Compound  Space group  System  Functional  Remark  Result
AuInSn  F-43m  neutral In-on-Au antisite, 24-atom cell  PBEsol  doubtful  density of states within about 0.4 eV of the Fermi level 0.372 states/eV per atom
MgPt2Ga  P4/mmm  -  HSE06  -  density of states within about 0.4 eV of the Fermi level 0.191 states/eV per atom
ordered Mg2.5Zn0.5Ag  Pbam, no. 55  -  r2SCAN+rVV10  -  density of states within about 0.4 eV of the Fermi level 0.276 states/eV per atom
cubic perovskite BaNbO3  Pm-3m  -  HSE06  -  density of states within about 0.4 eV of the Fermi level 0.209 states/eV per atom
Nb4VGe3  I4/mcm  -  r²SCAN  -  density of states within about 0.4 eV of the Fermi level 0.555 states/eV per atom
TiVO3  P1, no. 1  -  HSE06  not the ground state  density of states within about 0.4 eV of the Fermi level 0.023 states/eV per atom; spin polarisation near the Fermi level -21.36 %; largest spin moment on one atom 1.934 μB
Ta2NbCN2  P3m1  Mo substituting for Nb, 1 in 4  HSE06  -  density of states within about 0.4 eV of the Fermi level 0.307 states/eV per atom
Y2AgSn  P4/mmm, no. 123  -  r2SCAN+rVV10  -  density of states within about 0.4 eV of the Fermi level 0.712 states/eV per atom
TiTaNbRh  P4mm  -  optB86b-vdW  -  density of states within about 0.4 eV of the Fermi level 0.828 states/eV per atom
Pt2Pd4B  Fddd, no. 70  neutral vacancy on the Pd sublattice, 28-atom cell  r²SCAN  -  density of states within about 0.4 eV of the Fermi level 0.888 states/eV per atom
CaMn2C2  Fddd, no. 70  -  TM  -  density of states within about 0.4 eV of the Fermi level 0.549 states/eV per atom; spin polarisation near the Fermi level -45.27 %; largest spin moment on one atom 1.010 μB
YScSb2  R-3m, no. 166  Sb-site Sn, 1 in 14  PBEsol  -  density of states within about 0.4 eV of the Fermi level 0.251 states/eV per atom
AgInSn2  P4/mmm  Cd substituting for Ag, 1 in 9  HSE06  doubtful  density of states within about 0.4 eV of the Fermi level 0.350 states/eV per atom
Pt5Se7STe2  P1  middle pair  LDA  -  density of states within about 0.4 eV of the Fermi level 0.302 states/eV per atom
Ag3Cu4  P1, no. 1  -  PBEsol  -  density of states within about 0.4 eV of the Fermi level 0.291 states/eV per atom
TiS  P63/mmc  Zr substituting for Ti, 1 in 18  MS-PBEl  -  density of states within about 0.4 eV of the Fermi level 0.576 states/eV per atom